First-principles data

r²SCAN ΔSCF on r²SCAN+rVV10 geometries run on clean Si-Co-Si trilayer-terminated CoSi2(111), surface Co atom (bonded to 7 Si, and to S of the adsorbate; 0.4 Å below the adsorbate-free surface's top heavy atom) beside reacted SF4 (split into FS (on Co and Si) and 3 × F (on Si)), θ = 0.91 nm⁻² (remark: its lab check passed, but had no case like this; other products may be lower) finished: cobalt 2p3/2 core-electron binding energy shift (ΔCEBE) from the same level in the substrate = 0.15 eV, Co 2p3/2 core-level shift excluding final-state screening, relative to the same line of the substrate = 0.26 eV, core-hole screening contribution to the Co 2p3/2 BE shift relative to the substrate signal = -0.11 eV
RPBE ΔSCF on r²SCAN+rVV10 geometries run on clean Co(0001), surface Co atom (bonded to 9 Co, and to 2 C of the adsorbate; 0.2 Å above the adsorbate-free surface's top heavy atom) beside intact adsorbed acetylacetone (enol), θ = 1.19 nm⁻² (remark: its lab check passed, but had no case like this; about the mean of a spin-split line) finished: cobalt 2p3/2 core-electron binding energy shift (ΔCEBE) from the same level in the substrate = -0.06 eV